First-principles data

Ca₂HgO₂Br₂ in C2/m | PBEsol | electron effective mass m* 0.48 m0
Sn2HfPbO6 in P4mm | MACE-MPA-0 (machine-learned potential) | average volume per atom 14 Å³/atom